{"formula": "beta-Si3N4 (0001) surface, 6.0 NH2/nm² + 6.0 NH/nm²", "case": "reaction N-SiH3* + NH3 + NH3 → N-SiH2(NH2)* + H2 + NH3 (co-reactant's ligand exchange; following N-H* + SiH3(NiPr2) → N-SiH3* + HNiPr2; the grafted Si is bonded to one NH of the surface), 1.50 nm² slab cell", "xc": "HSE06-D3(BJ)//r2SCAN+rVV10", "remark": "not checked against measurements", "pre-reaction co-adsorption energy of both molecules, negative for binding [eV]": -0.71, "reaction energy after desorption of the gaseous product, relative to the separated reactants [eV]": -0.42, "E(adsorbed products) − E(separated reactants), before desorption [eV]": -0.87, "combined desorption energy of both gas-phase products [eV]": 0.45}
{"formula": "CH3CH2I(ads) → CH2CH2I(ads) + H(ads) on the Mo(110) surface", "xc": "optB88-vdW//rev-vdW-DF2", "remark": "not checked against measurements", "energy of reaction with all species adsorbed separately [eV]": 0.39}
{"formula": "c-Si", "case": "substitutional beryllium impurity, charge -2, atom: Si with 1 Be at 2.21 Å and 3 Si at 2.36 Å, 2.2 Å from the defect", "xc": "PBEsol ΔSCF on r2SCAN geometries", "remark": "such values missed their lab check; one k-point can split like atoms by about 0.3 eV; the frozen core may make Si's shifts 10 to 20% too large", "Si 2p BE shift vs. pristine crystal [eV]": -1.13}
{"formula": "methylated amorphous SiO2 (a model of SiOCH), with 2.8 Si-CH3 and 1.4 OH per nm²", "case": "reaction Ru(acac)2(CO)2 → Ru(acac)2(CO)* + CO (Ru(acac)2(CO)2 = bis(acetylacetonato)dicarbonylruthenium) at a full inhibitor layer of (dimethylamino)trimethylsilane (bound by SiMe3(NMe2) + H* → SiC3H9* + C2H7N; 0.7 per nm²), 1.45 nm² cell, gas at 10 Pa", "xc": "transition-state theory on r2SCAN+rVV10", "remark": "not checked against measurements; one patch of a glass that a learned potential made; the slab may have a lower form; with estimated vibrations", "log10(r_net / s⁻¹) per site at 150 °C, competing reactions neglected": -19.1, "log10(r_net / s⁻¹) per site at 250 °C, competing reactions neglected": -16.1, "log10(r_net / s⁻¹) per site at 350 °C, competing reactions neglected": -14.0}
{"formula": "gas-phase reaction Mo(C2Me2)(CO)5 → Mo(CO)5 + butyne", "case": "C2Me2: 2-butyne, butyne: 2-butyne", "xc": "ωB97M(2)//PBE0-D3(BJ)", "remark": "this method missed its lab check", "bond dissociation enthalpy at 298 K [kJ mol⁻¹]": 118.5}
{"formula": "w-AlN", "case": "iron replacing aluminum, charge state 0, 5 unpaired spins", "xc": "HSE06 (partly with r2SCAN force constants) + T-matrix", "remark": "not checked against measurements; leaves out scattering by the defect's spin or reorientation", "phonon-scattering resonance frequency f_res [THz]": 5.8}
{"formula": "(122) twin boundary in MnP-type NiSi", "xc": "RPBE", "remark": "not checked against measurements; the work of separation may be too high; may not be converged; the cut leaves faces that lie above the crystal's plain ones", "separation energy [J m-2]": 2.29}
{"formula": "amorphous LaAlO3", "case": "reaction La-O + NH3 → La-NH2 + H-O of one molecule with one La-O bond, at one 2.37 Å bond picked for a low product, with the attacked La bonded to 6 O, and the leaving O to 4 La at angles of 96°, 115° and 138° to the bond", "xc": "PBE0-D3(BJ) on r2SCAN+rVV10 geometries", "remark": "a learned potential made the glass; the attacked bond doesn't fully break", "theoretical band gap Eg at Γ for the transition structure [eV]": 5.94, "theoretical Γ-point electronic gap of the cell in the reaction's final state [eV]": 5.95}
{"formula": "S at the symmetric [1-100] tilt grain boundary with (11-21) boundary plane in hcp Ru", "case": "area per solute atom of 0.84 nm²", "xc": "r2SCAN meta-GGA", "remark": "not checked against measurements; the host has moments that may be an artifact", "free-surface segregation energy, ΔE_seg^FS, relative to substitutional solute in bulk Ru, with the solute where cleavage leaves it (negative = segregation favored) [eV]": -4.15}
{"formula": "N on O's site in amorphous In-Zn oxide (In:Zn = 1:3)", "case": "at an O site originally bonded to Zn at 2.02 Å, In at 2.11 Å, In at 2.11 Å, In at 2.45 Å, Fermi level at the conduction band minimum, against ½N2 and ½O2", "xc": "r2SCAN meta-GGA", "remark": "a learned potential made the glass; not checked against measurements, and a related check on crystals missed; one site in one model", "E_f (q = +1) [eV]": 5.04, "E_f (q = -1) [eV]": 4.40}
{"formula": "gas-phase reaction BMe2(NEtMe) → BMe2 + NEtMe", "xc": "CCSD(T)//PBE0-D3(BJ)", "remark": "not checked against measurements", "bond dissociation enthalpy at 298 K [kJ mol⁻¹]": 518.5}
{"formula": "amorphous Ga-Zn-O with Ga:Zn = 2:1", "case": "Ga atom (neighbours O at 1.83, 1.87 and 1.94 Å; H at 1.56 Å; nearest metal Zn at 2.85 Å; 1.56 Å from the defect) at an O vacancy holding two H (charge 0; as two H on metals; the missing O was bonded to 3 Ga; nearest metals Ga at 1.6 Å, Ga at 2.2 Å, Ga at 3.1 Å, Zn at 3.2 Å and Ga at 3.3 Å)", "xc": "r2SCAN meta-GGA", "remark": "not checked against measurements; a learned potential made the glass; with the core hole its sign may differ", "Ga 1s BE shift (initial state only) vs. mean Ga BE of the defect-free film [eV]": 0.31, "defect-induced initial-state shift in the Ga 1s binding energy of the same atom [eV]": 0.24}
{"formula": "amorphous InGaZnO4", "case": "O atom (bonded to 2 Ga and 1 Zn; 3.68 Å from the defect) at an O vacancy (charge 0; the missing O was bonded to 2 In, 1 Ga and 1 Zn; nearest metals In at 1.8 Å, Zn at 1.9 Å, Ga at 2.2 Å, In at 2.7 Å and Zn at 3.2 Å)", "xc": "r2SCAN meta-GGA", "remark": "not checked against measurements; a learned potential made the glass; with the core hole its sign may differ", "O 1s BE shift (initial state only) vs. mean O BE of the defect-free film [eV]": 0.24, "defect-induced initial-state shift in the O 1s binding energy of the same atom [eV]": -0.35}
{"formula": "single H2S molecule on suspended graphene with a one-ring hexavacancy whose 6 edge carbons are substituted by oxygen", "xc": "RPBE-D3(0) on r2SCAN+rVV10 geometries", "remark": "r2SCAN+rVV10 missed its lab check on the few such cases measured; partly strain, at r2SCAN+rVV10's lattice constant", "energy of the penetration transition state with respect to the free gas [eV]": 1.30, "ΔE‡ for passage through the sheet from the physisorption well [eV]": 1.54}
{"formula": "amorphous 2:1:1 indium-gallium-zinc oxide", "case": "O atom (of a hydroxyl; neighbours Zn at 2.01 Å (which has 4 O), In at 2.22 Å (6 O), In at 2.37 Å (7 O); H at 0.967 Å; 0.97 Å from the defect) at interstitial H (charge +1; as a hydroxyl; nearest metals Zn at 2.3 Å, In at 2.6 Å, In at 2.7 Å, In at 2.9 Å and In at 2.9 Å)", "xc": "LAK on r2SCAN geometries", "remark": "such values missed their lab check; a learned potential made the glass", "¹⁷O NMR quadrupolar coupling parameter C_Q [MHz]": -7.32, "EFG tensor asymmetry": 0.33}
{"formula": "gas-phase reaction NbI3 → NbI2 + I", "xc": "optB88-vdW//PBE0-D3(BJ)", "remark": "not checked against measurements", "ΔH_298K of reaction [kJ mol⁻¹]": 299.7}